Computed values

crystal; symmetry; theory; theoretical smallest direct band-gap energy Eg,dir [eV]; calculated density [g/cm^3]; energy above the lowest-energy combination of other phases [meV atom⁻¹]
Ca2In2O5; Cmcm, No. 63; HSE06; 3.92; 5.52; 27